Simulation summary

r2SCAN with HSE06 band edges gives the Co_i defect in luzonite Ga0.75Al0.25As (alloy with an ordered atomic arrangement) (remark: a lower state may be missing) a highest stable charge state of 1 e.
DD-RSH-CAM gives Mn on Hf's site in HfZrO4 [P-1] (an ordered alloy) (remark: the carriers may be the host's own; a charge may not be stable; a further charge may be stable; this method missed its lab check) a highest stable charge state of 3 e.
r2SCAN with HSE06 band edges predicts that the Ag_Bi defect in ferroelectric SrBi2Ta2O9 (remark: a further charge may be stable) has a highest stable charge state of 3 e and a q_min (lowest stable charge state) of -2 e.
HSE06 hybrid DFT predicts that the Y_Zn defect in ordered Mg0.5Zn0.5Se [P-4m2] (alloy with an ordered atomic arrangement) (remark: this method missed its lab check) has a highest stable charge state of 1 e and a q_min (lowest stable charge state) of 0.00 e.
HSE06 hybrid DFT predicts that the Er_Zn defect in zincblende ZnS (remark: this method missed its lab check) has a highest stable charge state of 1 e and a q_min (lowest stable charge state) of 0.00 e.
r2SCAN with HSE06 band edges predicts that the Pt_i defect in cubic BAs [F-43m] (remark: a lower state may be missing; a further charge may be stable; a charge may not be stable) has a highest stable charge state of 2 e.
DD-RSH-CAM predicts that the Ca_Sb defect in BiSbTe3 [P2/m] (alloy with an ordered atomic arrangement) (remark: this method missed its lab check) has a highest stable charge state of 0.00 e and a q_min (lowest stable charge state) of -1 e.
DD-RSH-CAM gives the Br_S defect in ordered ZnSe0.25S0.75 [P-43m] (alloy with an ordered atomic arrangement) (remark: a charge may not be stable; a further charge may be stable; this method missed its lab check) a highest stable charge state of 1 e and a q_min (lowest stable charge state) of -1 e.
r2SCAN with HSE06 band edges predicts that the Si_i defect in ordered Ga0.75Al0.25P [P-43m] (alloy with an ordered atomic arrangement) (remark: a lower state may be missing; the guest may have taken a host atom's site; a further charge may be stable) has a highest stable charge state of 4 e and a q_min (lowest stable charge state) of -2 e.
r2SCAN+rVV10 with HSE06 band edges gives the Bi_Se defect in orthorhombic Sb2Se3 (4c Wyckoff site, 3 Sb neighbors, mean distance 2.87 Å) (remark: a lower state may be missing; a further charge may be stable; this method missed its lab check) a highest stable charge state of 1 e.
DD-RSH-CAM predicts that the Ca_Al defect in ordered In0.75Al0.25As [P-43m] (alloy with an ordered atomic arrangement) (remark: a further charge may be stable; this method missed its lab check) has a highest stable charge state of 0.00 e and a q_min (lowest stable charge state) of -1 e.
HSE06 hybrid DFT gives interstitial Ru in ZrSiO4 [I41/amd] (remark: a lower state may be missing; a charge may not be stable; the carriers may be the host's own; this method missed its lab check) a highest stable charge state of 5 e.
r2SCAN with HSE06 band edges predicts that the Mn_i defect in FeSi-type RuSi [P213] (remark: a lower state may be missing; a further charge may be stable; a charge may not be stable; this method missed its lab check) has a highest stable charge state of 3 e.
HSE06 hybrid DFT predicts that the Ir_Ti defect in Pb2ZrTiO6 [R3m] (remark: a charge may not be stable) has a highest stable charge state of 5 e.
r2SCAN with HSE06 band edges predicts that the Ar_i defect in rhombohedral YOF [R-3m] (remark: a lower state may be missing; the carriers may be the host's own; a charge may not be stable; a further charge may be stable) has a highest stable charge state of 0.00 e and a q_min (lowest stable charge state) of -2 e.
r2SCAN with HSE06 band edges predicts that the Ag_i defect in wurtzite InN (remark: a lower state may be missing; this method missed its lab check) has a highest stable charge state of 1 e and a q_min (lowest stable charge state) of 0.00 e.